Ba (Fm-3m), r2SCAN structure / LAK + Boltzmann transport with a constant relaxation time (remark: the same calculation in r2SCAN missed its lab check on Hall coefficients for a constant mean free path; the lattice has imaginary phonons at 295 K in one or more functionals) / initial slope dρ_H/dB of the ordinary Hall resistivity at 295 K (negative if electron-like) 124 ×10⁻¹⁰ m³/C
alpha′-Ag3In (Pm-3m), r2SCAN structure / r²SCAN + Boltzmann transport with a constant relaxation time (remark: this method missed its lab check on Hall coefficients for a constant mean free path) / initial slope dρ_H/dB of the ordinary Hall resistivity at 295 K (negative if electron-like) -0.222 ×10⁻¹⁰ m³/C
NiSnY (Pnma), r²SCAN geometry, b < a < c setting / r²SCAN + Boltzmann transport with a constant mean free path (remark: this method missed its lab check; so anisotropic that a polycrystal's value can lie far from the mean) / ordinary Hall coefficient R_0 at 295 K in a weak field parallel to a (negative for electron-like carriers) 5.29 ×10⁻¹⁰ m³/C / ordinary low-field Hall coefficient R_H for B ∥ b at 295 K (negative for electrons) -0.620 ×10⁻¹⁰ m³/C / low-field ordinary R_H (295 K, H ∥ c) 3.05 ×10⁻¹⁰ m³/C / 295 K ordinary Hall coeff. (low field, avg. over directions, − for electrons, + for holes) 2.57 ×10⁻¹⁰ m³/C
CuInPt2 (P4/mmm) / PBEsol + Boltzmann transport with electron-phonon scattering (remark: the same calculation in r2SCAN missed its lab check on Hall coefficients for a constant mean free path) / ordinary Hall coefficient R_0 at 295 K in a weak field parallel to a (negative for electron-like carriers) 2.81 ×10⁻¹⁰ m³/C / low-field ordinary R_H (295 K, H ∥ c) 8.16 ×10⁻¹⁰ m³/C / 295 K ordinary Hall coeff. (low field, avg. over directions, − for electrons, + for holes) 4.59 ×10⁻¹⁰ m³/C / lattice-scattering-limited Hall mobility at 295 K based on averages over directions 63 cm²/(V s)
Pd3S (Cmcm), r2SCAN structure, axes b < c < a / LAK + Boltzmann transport with a constant relaxation time (remark: the same calculation in r2SCAN missed its lab check on Hall coefficients for a constant mean free path; the mean Hall coefficient's sign depends on the scattering that is assumed; so anisotropic that a polycrystal's value can lie far from the mean) / ordinary Hall coefficient R_0 at 295 K in a weak field parallel to a (negative for electron-like carriers) -15.1 ×10⁻¹⁰ m³/C / ordinary low-field Hall coefficient R_H for B ∥ b at 295 K (negative for electrons) -2.11 ×10⁻¹⁰ m³/C / low-field ordinary R_H (295 K, H ∥ c) -1.26 ×10⁻¹⁰ m³/C / 295 K ordinary Hall coeff. (low field, avg. over directions, − for electrons, + for holes) -6.17 ×10⁻¹⁰ m³/C
PtCu3 (Pm-3m), r2SCAN structure / r²SCAN + SOC + Boltzmann transport with a constant mean free path (remark: the same calculation in r2SCAN missed its lab check; the mean Hall coefficient's sign depends on the scattering that is assumed) / initial slope dρ_H/dB of the ordinary Hall resistivity at 295 K (negative if electron-like) 0.425 ×10⁻¹⁰ m³/C
CsCl-type ruthenium aluminide, r²SCAN geometry / r²SCAN + SOC + Boltzmann transport with a constant relaxation time (remark: the same calculation in r2SCAN missed its lab check on Hall coefficients for a constant mean free path) / initial slope dρ_H/dB of the ordinary Hall resistivity at 295 K (negative if electron-like) 1.26 ×10⁻¹⁰ m³/C
Ca2Ge2Ni3 (Pmma), r2SCAN-optimized geometry with lattice parameters b < c < a / r²SCAN + Boltzmann transport with a constant relaxation time (remark: this method missed its lab check on Hall coefficients for a constant mean free path; so anisotropic that a polycrystal's value can lie far from the mean) / ordinary Hall coefficient R_0 at 295 K in a weak field parallel to a (negative for electron-like carriers) -1.17 ×10⁻¹⁰ m³/C / ordinary low-field Hall coefficient R_H for B ∥ b at 295 K (negative for electrons) 3.05 ×10⁻¹⁰ m³/C / low-field ordinary R_H (295 K, H ∥ c) 3.57 ×10⁻¹⁰ m³/C / 295 K ordinary Hall coeff. (low field, avg. over directions, − for electrons, + for holes) 1.82 ×10⁻¹⁰ m³/C
GeLuPt (Pnma), r²SCAN geometry, b < a < c setting / r²SCAN + SOC + Boltzmann transport with a constant mean free path (remark: the same calculation in r2SCAN missed its lab check; so anisotropic that a polycrystal's value can lie far from the mean) / ordinary Hall coefficient R_0 at 295 K in a weak field parallel to a (negative for electron-like carriers) 3.27 ×10⁻¹⁰ m³/C / ordinary low-field Hall coefficient R_H for B ∥ b at 295 K (negative for electrons) 1.63 ×10⁻¹⁰ m³/C / low-field ordinary R_H (295 K, H ∥ c) 2.26 ×10⁻¹⁰ m³/C / 295 K ordinary Hall coeff. (low field, avg. over directions, − for electrons, + for holes) 2.39 ×10⁻¹⁰ m³/C
TaZn2 (P63/mmc), r²SCAN geometry / PBEsol + Boltzmann transport with a constant relaxation time (remark: the same calculation in r2SCAN missed its lab check on Hall coefficients for a constant mean free path; the mean Hall coefficient's sign depends on the scattering that is assumed) / ordinary Hall coefficient R_0 at 295 K in a weak field parallel to a (negative for electron-like carriers) -12.1 ×10⁻¹⁰ m³/C / low-field ordinary R_H (295 K, H ∥ c) -14.4 ×10⁻¹⁰ m³/C / 295 K ordinary Hall coeff. (low field, avg. over directions, − for electrons, + for holes) -12.9 ×10⁻¹⁰ m³/C
LuOsB2 (Pnma), r2SCAN structure, axes b < a < c / r²SCAN + SOC + Boltzmann transport with a constant mean free path (remark: the same calculation in r2SCAN missed its lab check; a component's sign depends on the scattering that is assumed) / ordinary Hall coefficient R_0 at 295 K in a weak field parallel to a (negative for electron-like carriers) -17.8 ×10⁻¹⁰ m³/C / ordinary low-field Hall coefficient R_H for B ∥ b at 295 K (negative for electrons) 12.3 ×10⁻¹⁰ m³/C / low-field ordinary R_H (295 K, H ∥ c) -1.33 ×10⁻¹⁰ m³/C / 295 K ordinary Hall coeff. (low field, avg. over directions, − for electrons, + for holes) -2.30 ×10⁻¹⁰ m³/C
GaNTi2 MAX phase, r²SCAN geometry / r²SCAN + Boltzmann transport with a constant mean free path (remark: this method missed its lab check) / ordinary Hall coefficient R_0 at 295 K in a weak field parallel to a (negative for electron-like carriers) -2.68 ×10⁻¹⁰ m³/C / low-field ordinary R_H (295 K, H ∥ c) -3.80 ×10⁻¹⁰ m³/C / 295 K ordinary Hall coeff. (low field, avg. over directions, − for electrons, + for holes) -3.06 ×10⁻¹⁰ m³/C